Simulation summary

With HISS, we obtain for the (100) facet of In3MgSr (I-4m2) (9.3 Å film) (remark: doubtful: it includes the strain energy of another functional's geometry) a surface energy of 0.75 J/m2.
Calculations on the (100) facet of CaSc2Zn9 (C2/m) (12.8 Å film) with MACE-MPA-0 (machine-learned potential) yield a surface energy of 1.13 J/m2.
Calculations on the (311) facet of Cu3Au-type Cu3Pd (6.6 Å film) with MACE-MPA-0 (machine-learned potential) yield a surface energy of 1.53 J/m2.
With MACE-MPA-0 (machine-learned potential), we obtain for the (110) surface of Zr2TiAl (Fm-3m) (7.2 Å film) a surface energy of 1.53 J/m2.